Crystal & Symmetry & System & Method & Remark & Substitution energy [eV] \\
\hline
hexagonal Na3P & P63/mmc & Te substituting for P, 1 in 6 & RPBE & doubtful & -0.73 \\
trigonal Zn5Cd2MgO8 & P3m1, no. 156 & gallium at the zinc position (site 2 of 5), 1/15 substitution & DFT-PBEsol & - & -1.33 \\